Calculated properties

formula & system & method & remark & average N-Ga back-bond ICOHP before surface modification (bonds that stay intact, surface N that receives 1 added H) [eV] & average N-Ga back-bond ICOHP after surface modification (unbroken bonds, surface N with 1 added H) [eV] \\
\hline
initially bare GaN(10-10), after adsorbing 6.1 HCl per nm² & 0.99 nm² cell & r²SCAN+rVV10 & from a provisional projection & -7.05 & -5.63 \\